First-principles data

- ScTa2C3 (Immm): DFT (r2SCAN) magnetic moment per atom 0.00 μB per atom
- orthorhombic Ga2Se3: r2SCAN+rVV10 magnetic moment per atom 0.00 μB per atom
- tetragonal InW2Ta3 (P4/nmm): DFT (r2SCAN) magnetic moment per atom 0.00 μB per atom
- tetragonal Cu2NdSr2O7 (I4/mmm): DFT (r2SCAN) (remark: 4f moments left out) magnetic moment per atom 0.00 μB per atom
- Sc2Nb2F13 (P1): DFT (r2SCAN) (remark: the magnetic order is undecided) magnetic moment per atom 0.00 μB per atom
- tetragonal TlZnLiGeP4 (I-4): DFT (r2SCAN) magnetic moment per atom 0.00 μB per atom
- orthorhombic Zr2HfC3 (Immm): DFT (r2SCAN) magnetic moment per atom 0.00 μB per atom
- orthorhombic Sn2GeI6 (Fddd): r2SCAN+rVV10 magnetic moment per atom 0.00 μB per atom
- hexagonal PtB (P63/mmc): DFT (r2SCAN) magnetic moment per atom 0.00 μB per atom
- tetragonal InLiO2 (I41/amd): r2SCAN+rVV10 magnetic moment per atom 0.00 μB per atom
- orthorhombic Au2CuZr6 (Fmmm): DFT (r2SCAN) magnetic moment per atom 0.00 μB per atom
- Rb2BaSiO4 (C2/m): DFT (LDA) magnetic moment per atom 0.00 μB per atom
- orthorhombic VCuO4 (Imma): r2SCAN+U+rVV10 magnetic moment per atom 0.00 μB per atom
- tetragonal CaB2C2 (P4/mbm): hybrid DFT (HSE06) magnetic moment per atom 0.00 μB per atom
- Fe5Ga3C (P63/mcm): DFT (r2SCAN) magnetic moment per atom 0.00 μB per atom
- monoclinic Sn2Zn2SbP3 (C2): r2SCAN+rVV10 magnetic moment per atom 0.00 μB per atom